Calculations on the Mg_Pt defect in L12 Pt3Ag in No. 221 (1-in-24 replacement) with optB88-vdW yield a density of states within about 0.4 eV of the Fermi level of 0.856 states/eV per atom.

Calculations on rhombohedral GeBi2Se4 in No. 166 with r2SCAN meta-GGA yield a theoretical band gap of 0.7 eV.

Calculations on the neutral V_Mn defect in rhombohedral Ca3MnNiO6 in No. 167 (supercell of 44 atoms) with PBEsol+SOC (remark: not the ground state; doubtful: the moment doesn't fit the electron count, so bands are partly filled on this k-mesh) yield a net spin moment of the cell of 14.28 μB, a largest spin moment on one atom of 2.501 μB and a largest orbital moment on one atom, in size of 0.104 μB.

With r2SCAN+rVV10, we obtain for the Ni_V defect in orthorhombic CaV2O4 in No. 63 (1-in-12 replacement) a density of states within about 0.4 eV of the Fermi level of 0.332 states/eV per atom, a spin polarisation near the Fermi level of 99.83 %, a net spin moment of the cell of 23 μB and a largest spin moment on one atom of 1.660 μB.